At the r2SCAN meta-GGA level, orthorhombic ZnSr2S3 (No. 62) shows an ion-clamped dielectric constant (r²SCAN) of 4.89.
According to r2SCAN meta-GGA, half-Heusler TiPdSn (F-43m) has an ion-clamped dielectric constant (r²SCAN) of 21.50.
According to r2SCAN meta-GGA, β-MgMoO4 (C2/m) has an ion-clamped dielectric constant (r²SCAN) of 3.17.
According to r2SCAN meta-GGA, monoclinic Ag2SiS3 (No. 9) has an ion-clamped dielectric constant (r²SCAN) of 6.44.
At the r2SCAN meta-GGA level, rhombohedral SnCa3N3 (No. 148) shows an ion-clamped dielectric constant (r²SCAN) of 5.56.
According to r2SCAN meta-GGA, scheelite-type ScVO4 (I41/a) has an ion-clamped dielectric constant (r²SCAN) of 5.53.
At the r2SCAN meta-GGA level, BaCaMgAs2 (Cmc21) shows an ion-clamped dielectric constant (r²SCAN) of 8.09.
According to r2SCAN meta-GGA, orthorhombic CdSeO3 (No. 62) has an ion-clamped dielectric constant (r²SCAN) of 3.92.
At the r2SCAN meta-GGA level, triclinic Ga2Ge4O12 (No. 2) shows an ion-clamped dielectric constant (r²SCAN) of 2.94.
According to r2SCAN meta-GGA, rhombohedral Al4C3 (R-3m) has an ion-clamped dielectric constant (r²SCAN) of 7.24.
At the r2SCAN meta-GGA level, LiSrB3S6 (Cc) shows an ion-clamped dielectric constant (r²SCAN) of 4.19.
According to r2SCAN meta-GGA, In2GeTe6 (C2/c) has an ion-clamped dielectric constant (r²SCAN) of 11.03.
At the r2SCAN meta-GGA level, orthorhombic ScB3O6 (No. 72) shows an ion-clamped dielectric constant (r²SCAN) of 3.41.
According to r2SCAN meta-GGA, orthorhombic PtLi2O2 (No. 71) has an ion-clamped dielectric constant (r²SCAN) of 4.99.
According to r2SCAN meta-GGA, tetragonal GaZnAgTe3 (No. 122) has an ion-clamped dielectric constant (r²SCAN) of 9.35.
At the r2SCAN meta-GGA level, Hg2ZnS3 (Cmc21) shows an ion-clamped dielectric constant (r²SCAN) of 7.60.
At the r2SCAN meta-GGA level, stannite SnZnAg2S4 shows an ion-clamped dielectric constant (r²SCAN) of 6.90.
According to r2SCAN meta-GGA, monoclinic Rb2GeSe3 (No. 12) has an ion-clamped dielectric constant (r²SCAN) of 3.97.
At the r2SCAN meta-GGA level, monoclinic SnSr4N4 (No. 14) shows an ion-clamped dielectric constant (r²SCAN) of 6.02.
According to r2SCAN meta-GGA, orthorhombic Ga2CuAsTe2 (No. 36) has an ion-clamped dielectric constant (r²SCAN) of 13.20.
According to r2SCAN meta-GGA, orthorhombic SnBaS3 (No. 62) has an ion-clamped dielectric constant (r²SCAN) of 6.82.
At the r2SCAN meta-GGA level, orthorhombic WZn3N4 (No. 31) shows an ion-clamped dielectric constant (r²SCAN) of 6.33.
At the r2SCAN meta-GGA level, monoclinic Cd2Ge2As3P (No. 5) shows an ion-clamped dielectric constant (r²SCAN) of 13.23.
At the r2SCAN meta-GGA level, monoclinic LiSiS2 (No. 10) shows an ion-clamped dielectric constant (r²SCAN) of 5.03.